With r2SCAN meta-GGA, we obtain for trigonal Mg2BeCd3Te6 [P3m1] a lowest optical phonon at the zone centre (negative if imaginary) of 20.47 cm⁻¹ and a lattice thermal conductivity across the c axis at 300 K of 2.800 W/(m K).